DFT results

Q: What does HSE06 on r²SCAN geometries give for a Zn atom (bonded to 5 O; 2.59 Å from the defect) at an O vacancy holding two H (charge +2; as one H on metal and a hydroxyl; the missing O was bonded to 2 In and 2 Zn; nearest metals In at 1.9 Å, Zn at 2.1 Å, Zn at 2.2 Å, Ga at 3.1 Å and In at 3.2 Å) in amorphous In-Ga-Zn oxide (In:Ga:Zn = 1:1:4) (remark: such values missed their lab check; a learned potential made the glass)?
A: The QCC C_Q for Zn-67 is 17.7 MHz.

Task: estimate the r²SCAN result for the Ti-O pair (Ti on Rh's site and interstitial O) in Rh (Fm-3m, cubic) (108-site cell, d_pair = 3.19 Å, 2 host neighbors in common, CN(O–Rh) = 4).
Answer: d_min(O-Rh) 1.91 Å

Q: What does HSE give for an interstitial H atom near the interface of a HfSiO4 layer on Si(001) (6.8 Å into the amorphous HfSiO4 from interface 1, the upper (001) face of Si against HfSiO4, bonded to 1 O at charge +1, bonded to 1 Hf at charge -1) (remark: one site in one model; this method missed its lab check; includes rebonding)?
A: The 1D configuration coordinate offset ΔQ, charge states +1/-1 is 12.1 amu^½ Å.

Q: What does B3LYP-D4/C-PCM with no outer waters give for [WO2(C4H3O5)(OH)]²⁻(aq) (distorted octahedral, singlet, ligand bound by 1 alcohol O and 2 carboxyl O; ligand, in any protonation state: L-malate)?
A: The internuclear distance between the most positively charged H and the O bonded to it is 0.970 Å, the zero-point energy correction is 250.4 kJ/mol and the CN(W) is 6.

Task: estimate the TASK result for an O vacancy with added 2 H near the interface of SiO2 on the polar faces of 4H-SiC (model 3) (d = 0.8 Å into a-SiO2 from interface 1, 4H-SiC(0001) Si face / a-SiO2) (remark: one site in one model; a metastable level in HSE06; the same calculation in HSE06 missed its lab check).
Answer: trap energy E_T − E_V for the +2/+1 transition, with E_V of 4H-SiC 1.08 eV

Q: What does DD-PBE0 give for the N_O defect in a-In-Ga-Zn-O with a cation ratio of In:Ga:Zn = 1:2:1 (at an O position whose bonds measured 1.82 and 1.87 Å to Ga and 2.08 Å to In before the defect was introduced) (remark: a learned potential made the glass; not checked against measurements, and a related check on crystals missed; a single hole may be bound too weakly; one site in one model; includes a lasting rearrangement of the glass)?
A: The effective electron–electron correlation energy U is 0.74 eV.

Q: What does r²SCAN on HSE06 geometries give for Ca substituting for Sn (Ca_Sn) in rutile SnO2 (P4_2/mnm, tetragonal) (charge 0, spin 1, about C2v symmetry, nucleus: Sn with 6 O at 2.00 to 2.09 Å, 3.67 Å from the atom with the most spin, mean of 4 alike) (remark: the isotropic part lacks core polarization)?
A: The isotropic component of the tin-119 hyperfine tensor is 17.0 MHz and the axial component b of the tin-119 hyperfine tensor (A∥ = A_iso + 2b) is -0.53 MHz.

Task: estimate the r²SCAN+rVV10 result for a shorted capacitor of polar (Pca21) Hf0.5Zr0.5O2 (001) on Ti-ended TiN(111) and under Nb-ended NbN(111) (8 cation planes thick, ordered alloy, rock-salt TiN and rock-salt NbN strained to fit the film, abrupt single-domain model, polarization counted from cubic fluorite, polarized away from the top interface, planes counted from the interface that the polarization points away from) (remark: not checked against measurements; an electrode reconstructed; the film became distorted at an interface).
Answer: mean net Bader charge on the cations of cation layer 1 2.28 e, mean net Bader charge on the cations of cation layer 2 2.66 e, mean net Bader charge on the cations of cation layer 3 2.67 e, mean net Bader charge on the cations of cation layer 4 2.67 e, mean net Bader charge on the cations of cation layer 5 2.67 e and mean net Bader charge on the cations of cation layer 6 2.63 e

Task: estimate the HSE result for chlorine incorporated in place of oxygen in the amorphous InGaZnO4 network (oxygen position formerly bound to gallium (1.86 Å), zinc (1.97 Å) and indium (2.21 Å)) (remark: a learned potential made the glass; not checked against measurements; one site in one model; includes a lasting rearrangement of the glass).
Answer: incorporation energy of ½Cl2 into the O vacancy (initial charge 0, final charge +1, Fermi energy at the CBM, negative if exothermic) -1.90 eV and incorporation energy of ½Cl2 into the O vacancy (initial charge +2, final charge +1, Fermi energy at the CBM, negative if exothermic) -2.07 eV

Q: What does r²SCAN+rVV10 give for one Sc atom on free-standing monolayer 1T-PtS2 with two S vacancies, one in each face and as close as they can be (remark: not checked against measurements; the empty opening is metastable; a trap on the path costs more to leave; leaving the opening costs more)?
A: The penetration barrier through the sheet from the landing site is 0.37 eV.

Task: estimate the harmonic transition-state theory on optB88-vdW//rev-vdW-DF2 result for NH3* → NH2* + H* on Ru/Si-terminated CsCl-type RuSi(110) with 6.2 N/nm² preadsorbed (slab area 0.97 × 10⁻¹⁴ cm² per cell) (remark: the same calculation in rev-vdW-DF2 missed its lab check on clean surfaces' barriers; the surface itself rearranges; an adsorbed state may be short-lived).
Answer: log10(k_rev/s⁻¹) at 300 °C, per site at unit coverages 6.8

Q: What does r²SCAN on HSE06 geometries give for Os on Ti's site in tetragonal SrTiO3 (I4/mcm) (charge 0, spin 1, about C1 symmetry, nucleus: O with 1 Os at 1.94 Å, 1 Ti at 2.00 Å and 3 Sr at 2.68 to 2.78 Å, 1.94 Å from the atom with the most spin) (remark: some of the distortion may be the host's own)?
A: The nuclear quadrupole coupling constant of ¹⁷O is -3.13 MHz and the site spin magnetisation (Voronoi-cell integration) is 0.167 electrons.

Task: estimate the r²SCAN on HSE06 geometries result for a complex of F substituting for O and Li substituting for Ga (F_O–Li_Ga) in monoclinic Ga2O3 (charge 0, spin 1/2, on the Ga site with 4 O at a mean 1.84 Å and the O site with 3 Ga at a mean 1.91 Å, about C1 symmetry, nucleus: O with 2 Ga at 1.89 to 2.02 Å and 1 Li at 1.95 Å, with the most spin).
Answer: nuclear quadrupole coupling constant of ¹⁷O -11.0 MHz and site spin magnetisation (Voronoi-cell integration) 0.757 electrons

Q: What does RPBE on r²SCAN+rVV10 geometries give for (001)-oriented polar orthorhombic ZrO2 (space group Pca2_1) between short-circuited titanium-terminated TiN(111) electrodes (8 cation planes thick, rock-salt TiN strained to fit the film, abrupt single-domain model, polarization counted from cubic fluorite, with 1/2 F added for each outermost cation at its top interface, polarized toward the top interface) (remark: not checked against measurements)?
A: The out-of-plane electric field in the film (negative when opposite to the polarization) is 0.0 MV/cm.

Q: What does r²SCAN give for Au substituting for Si (Au_Si) in 3C-SiC (F-43m, cubic) (total spin moment of 2 μB in the -1 charge state and 1 μB in the -2 charge state) (remark: the spin is unsure; one charge would lose its carrier to a band)?
A: The mass-weighted lattice relaxation ΔQ between the -1 and -2 charge states is 0.87 amu^½ Å and the maximum atomic displacement between charge states -1 and -2 is 0.05 Å.

Q: What does r²SCAN+rVV10 give for the reaction Zr* + 4 F* + HNMe2(g) → Zr vacancy + ZrF3(NMe2)(g) + HF(g) at a top Zr atom (originally bonded to 6 F; already out on the surface, 6.4 Å from its lattice site) on fluorine-terminated m-ZrO2(-111) with a F surface density of 18.0 nm⁻² (restructured surface, 1.33 nm² supercell) (remark: this method missed its lab check on which materials etch; the surface has many rebuilt forms, and lower ones may exist; the surface is metastable, as it has a lower form)?
A: The overall reaction energy, normalised to the number of atoms removed is 3.66 eV.

Task: estimate the r²SCAN+rVV10 on r²SCAN geometries result for interstitially incorporated Ru in amorphous MgAl2O4 (charge q = +4, E_F − E_VBM = E_g/2, mean of the per-cell minimum-energy sites) (remark: not checked against measurements; a learned potential made the glass).
Answer: insertion energy relative to bulk Ru 6.84 eV and solution energy with a gas-phase Ru atom as reference 0.16 eV

Task: estimate the ωB97M-V//ωB97X-D3(BJ) result for the gas-phase dissociative electron attachment e⁻ + ScH(OiPr)2 → ScH(OiPr)⁻ + OiPr (remark: not checked against measurements).
Answer: thermochemical threshold at 0 K 4.45 eV

Q: What does rev-vdW-DF2 give for an ordered monolayer of the thiol C12H23F3S (R-SH → RS* + H*, R = 12,12,12-trifluorododecyl, H* on a surface anion) on clean GaN(10-10) surface (surface density 3.04 molecules per nm², 1 in each cell) (remark: not checked against measurements)?
A: The ΔE_rxn per molecule (vs uncoated surface + gas, negative if favourable) is -3.69 eV and the SAM formation energy per area vs the unfunctionalized surface and gas-phase precursor (favorable when negative) is -11.2 eV/nm².

Task: estimate the HSE result for V_O near the Al2O3/GaAs(001) interface (As-terminated GaAs) (in amorphous Al2O3, 2.5 Å from interface 1, where the upper (001) face of GaAs, terminated by As, meets Al2O3, with 3 bonds to Al) (remark: one site in one model; one charge is only metastable; a lower structure may be missing; this method missed its lab check; includes rebonding).
Answer: 1D configuration coordinate offset ΔQ, charge states +2/0 9.9 amu^½ Å

Task: estimate the r²SCAN ΔSCF on r²SCAN+rVV10 geometries result for a surface O atom (bonded to Si, and to Ru of the adsorbate; 0.5 Å below the adsorbate-free surface's top heavy atom; one of 2 alike) beside the adsorbed product of the step O-H* + O-Ru(C5H5)* → (O)2Ru* + CpH (earlier: RuCp2 binds at O-H and loses Cp as CpH) on amorphous SiO2 with 4.1 OH per nm² (coverage 0.69 per nm²) (remark: its lab check passed, but had no case like this; one small patch, and a learned potential made the glass; the surface is metastable, as it has a lower form; the product may have lower forms).
Answer: E_B(O 1s) (adsorbate-free surface E_vac = 0, calibrated to one experimental line) 536.98 eV, O 1s chemical shift referenced to the substrate's own O 1s line -1.22 eV, initial-state contribution to the substrate-referenced oxygen 1s binding-energy shift -0.51 eV and core-hole screening contribution to the O 1s BE shift relative to the substrate signal -0.71 eV

Q: What does r²SCAN give for InAs (F-43m, cubic) (compression ∥ [111], all other σ_ij = 0) (remark: past the first instability in r2SCAN)?
A: The energy increase ΔE over the unstrained state at 20% compressive strain is 317.6 meV/atom, the energy increase ΔE over the unstrained state at 22% compressive strain is 375.8 meV/atom, the energy increase ΔE over the unstrained state at 24% compressive strain is 434.6 meV/atom and the energy increase ΔE over the unstrained state at 26% compressive strain is 488.6 meV/atom.

Q: What does r²SCAN+rVV10 give for an F atom (in F3Ti; bonded to Ti; one of 3 alike) of the adsorbed product of the step O-H* + TiF4 → O-TiF3* + HF on hydroxylated anatase TiO2(001), with 4.7 terminal OH per nm² (coverage 0.78 per nm²) (remark: the real surface's full reconstruction is left out; the product may have lower forms)?
A: The F-Ti bond distance is 1.76 Å and the height h above the top non-H atom of the adsorbate-free slab is 2.1 Å.

Task: estimate the ωB97X-D3(BJ) result for the transition state of the gas-phase ligand exchange Ir(Me-amd)(CO)2 + SiH2Cl2 → IrCl(CO)2 + SiH2ClN(C(CH3)(NCH3))(CH3) (singlet path; Me-amd: N,N'-dimethylacetamidinate).
Answer: interatomic distance R(Si-N) of the incipient bond 1.89 Å and Mayer bond order between the bond-forming Si and N atoms 0.69

Q: What does r²SCAN give for the 90 O atoms in amorphous indium zinc oxide with an atomic In:Zn ratio of 1:1 (defect-free, melt-quenched sample 5) (remark: not checked against measurements; a learned potential made the glass)?
A: The site-averaged O 1s binding energy shift ΔE_B without final-state effects for the 5 atoms with a first coordination shell of 2 In and 1 Zn, relative to the overall O average is -0.26 eV, the site-averaged O 1s binding energy shift ΔE_B without final-state effects for the 27 atoms with a first coordination shell of 2 In and 2 Zn, relative to the overall O average is 0.08 eV, the initial-state contribution to the oxygen 1s binding-energy shift, averaged over the 4 atoms bonded to 3 In and referenced to the average of all oxygen atoms is -0.10 eV, the site-averaged O 1s binding energy shift ΔE_B without final-state effects for the 20 atoms with a first coordination shell of 3 In and 1 Zn, relative to the overall O average is 0.06 eV, the initial-state contribution to the oxygen 1s binding-energy shift, averaged over the 10 atoms bonded to 4 In and referenced to the average of all oxygen atoms is 0.05 eV and the site-averaged O 1s binding energy shift ΔE_B without final-state effects for the 6 atoms with a first coordination shell of 1 In and 2 Zn, relative to the overall O average is -0.22 eV.

Q: What does PBE0-D3(BJ)/SMD//B3LYP-D4 give for aqueous-phase In–N bond scission by HF + H3O⁺ in the InN model cluster In(OH)F(H2O)-NHIn(OH)2(H2O) (via initial addition of the incoming ligand to the metal, 1 M etchant as a preformed complex, 3 added explicit waters) (remark: this method missed its lab check; the change with temperature is unreliable; the metal has fewer neighbors than in many solids, so may react far more easily than its film; the metal may hold too few waters; ωB97M-V's barriers on metals are below measured ones; forms with a further bridge, which can be much lower, were left out)?
A: The lg(k/s⁻¹) per bond from Eyring theory at 80 °C and c(preassociated etchant) = 1 mol/L is 0.2.

Q: What does HSE06 ΔSCF on r²SCAN geometries give for an O atom (of a hydroxyl; neighbours Zn at 1.97 Å (which has 4 O), Zn at 2.13 Å (4 O), In at 2.30 Å (5 O); H at 1.006 Å; 1.01 Å from the defect) at interstitial H (charge -1; as a hydroxyl; nearest metals Zn at 2.3 Å, Zn at 2.3 Å, Zn at 2.5 Å, Zn at 2.5 Å and In at 2.6 Å) in amorphous indium zinc oxide with an atomic In:Zn ratio of 1:5 (remark: a learned potential made the glass; it may ionize in a larger cell; metals trap two of the electrons, and in HSE06 such forms are almost never as stable as charge +1; without the cell's charged background, about 0.2 eV higher per unit of positive charge)?
A: The XPS chemical shift ΔE_b of the O 1s level relative to its mean in the defect-free film is 1.44 eV.

Q: What does ωB97X-D3(BJ) give for the reaction of Pt(CH2CHCH2)2 with HBr to form Pt(CH2CHCH2)Br and CH3CHCH2 in the gas phase?
A: The length of the reacting Pt–C bond in the first reactant is 2.11 Å, the BO_Mayer(Pt–C) of the reacting bond in reactant 1 is 1.77, the Hirshfeld charge of Pt in the first reactant is 0.27 e, the r(H-Br) for the reacting bond of reactant 2 is 1.42 Å and the Mayer bond order (MBO) of the reactive H–Br bond in the second reactant is 0.99.

Task: estimate the GGA-PBEsol result for polar orthorhombic (Pca21) HfO2 with Gd on 12.5% of the cation sites and compensating vacancies on 3.12% of the O sites ((111) film at -2% biaxial strain, one quasi-random Hf28Gd4O62 cell, uniform polarization reversal with the polar and spacer layers swapping roles) (remark: not checked against measurements; includes an atom's hop to another site).
Answer: energy barrier for polarization reversal 57.0 meV per formula unit, E_reversed − E_initial (dopants fixed in place) 49.0 meV per formula unit and ferroelectric polarization P_s along c, half of the total reversal 2P_s 45.4 μC/cm²

Task: estimate the r²SCAN-D4//ωB97X-D3(BJ) result for the reaction of MoF5 with N2H4 to form Mo(NH2NH)F4 and HF in the gas phase (remark: the same calculation in ωB97M-V missed its lab check on transition metals' reaction enthalpies).
Answer: Δ_rH(298 K) -39.1 kJ/mol

Q: What does r²SCAN+rVV10 give for one Ne atom on free-standing pristine monolayer InSe (at the penetration transition state)?
A: The largest atomic shift in the 2D host lattice is 0.25 Å, the distortion energy of the sheet is 0.57 eV and the magnetic moment from the integrated net spin density is 0.00 μB.

Task: estimate the PBEsol on HSE06 geometries result for a complex of Al substituting for Si and Y substituting for Hf (Al_Si–Y_Hf) in HfSiO4 (I4_1/amd, tetragonal) (charge -1, spin 1/2, about Cs symmetry, nucleus: Hf with 8 O at 2.02 to 2.30 Å, 4.47 Å from the atom with the most spin).
Answer: site spin magnetisation (Voronoi-cell integration) -0.001 electrons